Simulation summary

When Be2Hf (space group P6/mmm) (+2.25% uniaxial strain along [11-20]) is calculated with LAK, the electronic density of states near the Fermi level (within about 0.2 eV) is 0.462 states/eV per atom, the mean magnitude of the group velocity on the Fermi surface is 5.965 10⁵ m/s, the energy difference ΔE with respect to the unstrained lattice is 4.962 meV per atom and the uniaxial stress σ (positive in tension) is 5.328 GPa.

We ran HSE06 on Al4Co5 (space group I4/mmm) and found that its electronic density of states near the Fermi level (within about 0.2 eV) is 0.137 states/eV per atom, its spin polarisation of the electronic states near the Fermi level is 34.29 % and its largest single-site spin moment (m_max) is 1.931 μ_B.